Formula, Symmetry, System, Theory, Remark, Result
Cu, Fm-3m, "W-S pair (W on Cu's site and S on Cu's site), 108-site supercell", r²SCAN, "not checked against measurements; the interaction reaches far, so further shells and periodic images may matter; only an order of magnitude, with no vibrational entropy", "log₁₀ K_pair at 100 °C (dilute-limit equilibrium ratio of pair concentration to the product of isolated-solute concentrations, all per host atom) 4.1; log₁₀ K_pair at 400 °C (dilute-limit equilibrium ratio of pair concentration to the product of isolated-solute concentrations, all per host atom) 2.9"
β-Si3N4(0001) with 6.0 F and 6.0 NH per nm², -, "etch step (*N)2SiF2 + HF(g) → (*N)SiF3 + *NH (HF breaking the Si-N back bond; once the site has reacted with 1 HF; the site also has a dative bond to *NH2), 1.50 nm² cell", r²SCAN+rVV10, this method missed its lab check on barriers; other bonds change too, E_a (reverse) 2.23 eV
OH-terminated amorphous Al2O3 (7.2 OH nm⁻²), -, "reaction [C2H5S2]* + MoO2Cl2 → Cl* + [C2H5S2]MoO2Cl at a full inhibitor layer of 1,2-ethanedithiol (bound by ethanedithiol + OH* → C2H5S2* + H2O; 2.7 per nm²), 1.11 nm² supercell", r²SCAN+rVV10, an unconfirmed saddle; one patch of a glass that a learned potential made; the slab has a lower form, Bader net atomic charge of the reacting Al at the saddle point 2.56 e; Bader net atomic charge of the reacting S at the saddle point -0.56 e; Bader net atomic charge of the reacting Mo at the saddle point 2.41 e; Bader net atomic charge of the reacting Cl at the saddle point -0.69 e
gas-phase reaction CH3CH2OH → CH3CHOH + H, -, -, a collision-limit estimate on ωB97M(2)//PBE0-D3(BJ) with Lindemann falloff, not checked against measurements, log10 of the upper limit to the rate constant in s⁻¹ at 300 °C in 100 Pa of N2 -18.8
am-InGaZnO4, -, "Zn atom (bonded to 5 O; 3.88 Å from the defect) at an O vacancy holding one H (charge -1; as H on metal; the missing O was bonded to 1 In, 1 Ga and 2 Zn; nearest metals Ga at 1.7 Å, Zn at 2.0 Å, Zn at 2.4 Å, In at 3.1 Å and Ga at 3.2 Å)", r²SCAN, "not checked against measurements; a learned potential made the glass; it may ionize in a larger cell; metals trap two of the electrons, and in HSE06 such forms are almost never as stable as charge +1; without the cell's charged background, about 0.2 eV higher per unit of positive charge; with the core hole its sign may differ", "initial-state Zn 1s core-level binding energy shift relative to the Zn average in the defect-free film 0.08 eV; ΔE_B(Zn 1s, initial state) with respect to the same site in the defect-free cell -0.09 eV"
gaseous CO2, -, name: carbon dioxide, r²SCAN-D4//ωB97X-D3(BJ), -, adiabatic IP 13.55 eV
OH-terminated amorphous SiO2 (4.1 OH nm⁻²), -, "reaction O-H* + Ru(C6H6)(chd) → O-Ru(chd)(C6H6·H)* (Ru(C6H6)(chd) = (benzene)(1,3-cyclohexadiene)ruthenium), 1.45 nm² supercell", optB88-vdW//r²SCAN+rVV10, not checked against measurements; one patch of a glass that a learned potential made; the slab has a lower form, energy of the adsorbed products relative to the separated reactants -0.42 eV
Si, Fd-3m, "Ni on Si's site at the Lomer edge dislocation, Burgers vector 1/2⟨110⟩, line along ⟨110⟩, glide plane (001), core structure: 5/7 ring, one defect per 15.4 Å of line", HSE06 on r²SCAN geometries, not checked against measurements; the crystal between the cell's cores is strongly sheared, "equilibrium charge state q at the dislocation core for E_F = E_VBM + E_g/2 0.00 e; thermodynamically stable defect charge state in bulk, midgap Fermi level -1 e; ε(0/-1) − E_VBM,bulk at the core 0.59 eV; +1/0 charge-state transition energy in the bulk crystal, away from the dislocation, referenced to the bulk valence band edge 0.12 eV; 0/-1 charge-state transition energy in the bulk crystal, away from the dislocation, referenced to the bulk valence band edge 0.57 eV; -1/-2 charge-state transition energy in the bulk crystal, away from the dislocation, referenced to the bulk valence band edge 1.09 eV"
"Cd single atom on pristine 1H-phase MoTe2 monolayer, free-standing", -, -, r²SCAN+rVV10, not checked against measurements; assumes that the spin changes freely, penetration barrier through the sheet from the landing site 3.10 eV
"coherent, periodic multilayer of rock-salt-type MgO and BeO with layers parallel to (110)", -, "7 and 1 cation planes in turn, stress-free, space group Pm, pseudocubic axes a ≤ b, single domain at 0 K and fixed strain", PBEsol, "not checked against measurements; r2SCAN+rVV10 misses the rise in permittivity seen in real (Be,Mg)O films", minimum principal static relative permittivity 9.45; middle eigenvalue of the static dielectric tensor 9.75; static relative permittivity ε_r (maximum principal value) 10.6
a free-standing (010) film of 6 cation layers cut from polar orthorhombic (Pca21) HfO2, -, "polar axis c, with 2 H2O taken up on each face per 26 Å² cell", r²SCAN+rVV10, the same calculation in HSE06 missed its lab check; sensitive to the arrangement of H; the k-mesh can miss a band edge, bulk-referenced ionization potential (average of the two surfaces) 7.26 eV
process CF3CHFCF3(g) + e⁻ → CF3CHCF3(g) + F⁺(g) + 2e⁻, -, "parent molecule: 1,1,1,2,3,3,3-heptafluoropropane", r²SCAN-D4//ωB97X-D3(BJ), -, reaction threshold energy from thermochemistry at 0 K 21.98 eV